{"compound": "h-YInO3", "system": "(21-30) facet", "method": "r²SCAN", "surface energy [J/m²]": 1.18}
{"compound": "Zn2SiSe4", "space_group": "#82", "system": "(100) facet", "method": "r2SCAN+rVV10", "surface energy [J/m²]": 0.59}
{"compound": "ordered Mg0.5Cd0.5Se0.375S0.625", "space_group": "#115", "system": "(100) facet", "method": "r²SCAN", "surface energy [J/m²]": 0.51}
{"compound": "Pd2Cu3Hg2", "space_group": "#63", "system": "(010) facet", "method": "r²SCAN", "surface energy [J/m²]": 0.44}